Computed values

When the point defect Al_Si (site 2 of 2) in palladium silicide (space group #157) (1-in-9 replacement) is calculated with r2SCAN+rVV10 (remark: doubtful: it includes the strain energy of another functional's geometry), the ΔE_sub is -0.02 eV.